Relaxed structures from a DFT study of a free-standing 3.08 nm thick (100) film of TaN (Fm-3m); 14 atomic layers

They can include metastable forms, forms that only their symmetry keeps from distorting, and reference structures, such as a clean host or a free molecule. Many lattices were held, and may come from another functional.

A film (14 N and 14 Ta atoms), relaxed in PBEsol:
28
Lattice="3.111 0 0 0 3.111 0 0 0 43.6" pbc="T T F"
N 0.148 0.093 7.396
Ta 1.695 1.643 7.729
Ta 0.186 0.1 9.747
N 1.737 1.655 9.732
Ta 1.528 1.572 11.862
N 3.098 0.017 11.971
N 1.731 1.631 13.961
Ta 0.189 0.079 14.193
Ta 1.526 1.557 16.168
N 3.092 0.004 16.416
N 1.661 1.603 18.353
Ta 0.118 0.05 18.617
Ta 1.47 1.505 20.595
N 3.034 3.061 20.842
N 1.626 1.555 22.777
Ta 0.081 0.003 23.026
Ta 1.416 1.506 25.005
N 2.987 3.062 25.264
N 1.576 1.521 27.201
Ta 0.034 3.079 27.444
Ta 1.329 1.537 29.421
N 2.901 3.091 29.644
N 1.565 1.51 31.639
Ta 0.026 3.067 31.734
N 2.909 0.001 33.865
Ta 1.346 1.557 33.859
Ta 2.951 3.105 35.871
N 1.388 1.553 36.209

A film (14 N and 14 Ta atoms), relaxed in PBEsol:
28
Lattice="3.111 0 0 0 3.111 0 0 0 43.6" pbc="T T F"
N 0 0 7.145
Ta 1.556 1.556 7.522
Ta 0 0 9.449
N 1.556 1.556 9.648
N 0 0 11.641
Ta 1.556 1.556 11.921
Ta 0 0 13.885
N 1.556 1.556 14.143
N 0 0 16.081
Ta 1.556 1.556 16.361
Ta 0 0 18.328
N 1.556 1.556 18.604
N 0 0 20.536
Ta 1.556 1.556 20.817
Ta 0 0 22.783
N 1.556 1.556 23.064
N 0 0 24.996
Ta 1.556 1.556 25.272
Ta 0 0 27.239
N 1.556 1.556 27.519
N 0 0 29.457
Ta 1.556 1.556 29.715
Ta 0 0 31.679
N 1.556 1.556 31.959
N 0 0 33.952
Ta 1.556 1.556 34.151
Ta 0 0 36.078
N 1.556 1.556 36.455

A film (14 N and 14 Ta atoms), relaxed in r2SCAN:
28
Lattice="3.111 0 0 0 3.111 0 0 0 43.6" pbc="T T F"
N 0 0 6.892
Ta 1.556 1.556 7.295
Ta 0 0 9.214
N 1.556 1.556 9.46
N 0 0 11.433
Ta 1.556 1.556 11.775
Ta 0 0 13.72
N 1.556 1.556 14.039
N 0 0 15.948
Ta 1.556 1.556 16.289
Ta 0 0 18.245
N 1.556 1.556 18.581
N 0 0 20.48
Ta 1.556 1.556 20.82
Ta 0 0 22.78
N 1.556 1.556 23.12
N 0 0 25.019
Ta 1.556 1.556 25.355
Ta 0 0 27.311
N 1.556 1.556 27.652
N 0 0 29.561
Ta 1.556 1.556 29.88
Ta 0 0 31.825
N 1.556 1.556 32.167
N 0 0 34.14
Ta 1.556 1.556 34.386
Ta 0 0 36.305
N 1.556 1.556 36.708
